{"compound": "adsorbed Al(CH3)Cl on θ-CuAl2(101) with mixed Al/Cu termination", "method": "rev-vdW-DF2", "remark": "this method missed its lab check", "formation energy (against Al(s), CH4(g), HCl(g) and H2(g)) [eV]": -1.35}
{"compound": "Mo(cyclo[CCHCHCHCHCH]) adsorbed on Si-terminated Mo3Si(110) precovered with 17.7 Si per nm²", "system": "supercell area of 1.35 nm²", "method": "r²SCAN+rVV10//rev-vdW-DF2", "remark": "the same calculation in rev-vdW-DF2 missed its lab check on clean surfaces; the surface itself rearranges; the layer rearranges into a lower form than its reference; the search may have missed a lower arrangement of the layer", "formation energy (against Mo(s), CH4(g) and H2(g)) [eV]": 6.18, "change in adsorption energy from the clean surface (positive if weaker) [eV]": -0.48}
{"compound": "SiHI2/CoSi2(111) (Si termination, PF3 precoverage 1.8 nm⁻²)", "system": "supercell area of 1.12 nm²", "method": "optB88-vdW//rev-vdW-DF2", "remark": "the same calculation in rev-vdW-DF2 missed its lab check on clean surfaces", "formation energy (against HI(g), SiH4(g) and H2(g)) [eV]": -2.74}
{"compound": "Si/Ti-terminated Ti5Si3(0001) with adsorbed CH3CH(CH3)O", "method": "rev-vdW-DF2", "remark": "this method missed its lab check; the program warned about an electronic state", "formation energy (against CH4(g), H2O(g) and H2(g)) [eV]": -0.72}
{"compound": "interstitial H near the interface of HfO2 on GaAs(110)", "system": "6.2 Å into the GaAs from interface 2, the lower (110) face of GaAs against HfO2, bonded to 1 As + 1 Ga at charge +1, bonded to 1 Ga at charge -1, Fermi level at the VBM of GaAs, against H2 molecules", "method": "HISS", "remark": "one site in one model; not checked against measurements", "formation energy (charge 0) [eV]": 2.11, "formation energy (charge -1) [eV]": 2.68}
{"compound": "CH3C(CH2)NC(CH2)NC(CH3)CH3 adsorbed on Al/Cu-terminated η2-CuAl(001) (axes b < c < a)", "method": "r²SCAN+rVV10//rev-vdW-DF2", "remark": "the same calculation in rev-vdW-DF2 missed its lab check", "formation energy (against CH4(g), NH3(g) and H2(g)) [eV]": 7.67}
{"compound": "Mo(110) precovered with 10.7 O/nm², with cyclo[C(CC)CHCHCHCH] adsorbed", "system": "supercell area of 1.12 nm²", "method": "rev-vdW-DF2", "remark": "this method missed its lab check on clean surfaces; the layer rearranges into a higher form than its reference, and a lower one may exist; the layer has a lower arrangement that the search missed", "formation energy (against CH4(g) and H2(g)) [eV]": 8.16, "change in adsorption energy from the clean surface (positive if weaker) [eV]": 2.40}
{"compound": "interstitial H near the interface of nitrided SiO2 on the polar faces of 4H-SiC", "system": "4.7 Å into the 4H-SiC from interface 2, the C face, (000-1), of 4H-SiC against nitrided SiO2, bonded to 1 C at charge +1, bonded to 4 Si at charge -1, Fermi level at the VBM of 4H-SiC, against H2 molecules", "method": "r²SCAN", "remark": "one site in one model; its depth differs with its charge; not checked against measurements", "formation energy (charge -1) [eV]": 3.86}